First-principles data

Q: What does PET-OMat-S (machine-learned potential) give for rhombohedral TaB3 (R-3m)?
A: The E_form is -0.41 eV per atom.

Task: estimate the BEEF-vdW result for tetragonal RuCo4 (I4/m).
Answer: net magnetic moment μ 0.89 Bohr magnetons per atom

Task: estimate the vdW-DF-cx result for monoclinic Cu2InGa4 (C2/m) (+3% biaxial strain in the (100) plane, other dimensions held).
Answer: electronic density of states near the Fermi level (within about 0.2 eV) 0.342 states/eV per atom

Q: What does PBEsol+D3 give for Cd2SSe (R-3m) (+1.5% shear strain between [1-100] and [11-20])?
A: The computed VBM–CBM gap is 0.00 eV.